Calculated properties

Calculations on neutral V_As (site 4 of 4) in a sheet of GeAs₂ (48-atom supercell) with PBEsol yield an electron affinity χ of 4.78 eV. With r2SCAN, we obtain for Na₂ZrTeO₆ (11-20) (R-3, rhombohedral) (5.5 Å slab) an electron affinity χ of 3.31 eV. With HISS, we obtain for KInS (001) (Cmcm, orthorhombic) (15.0 Å slab) an electron affinity χ of 2.84 eV. With vdW-DF2, we obtain for the (100) surface of Ga2BN3 (Imm2) (5.9 Å film) an electron affinity χ of 3.87 eV. With rMS-RPBEl, we obtain for NaLiTe (100) (P4/nmm, tetragonal) (13.4 Å slab) an electron affinity χ of 1.97 eV. Calculations on ordered In₀.₅Ga₀.₅P₀.₅Sb₀.₅ (010) (Cm, monoclinic) (6.3 Å slab) with HSE06 yield an electron affinity χ of 4.47 eV. With optB88-vdW, we obtain for SnHg₃S₄ (100) (I-42m, tetragonal) (6.0 Å slab) an electron affinity χ of 3.95 eV. Calculations on Y₂SSeH₂ (11-20) (P-3m1, trigonal) (3.8 Å slab) with SG4 yield an electron affinity χ of 4.25 eV.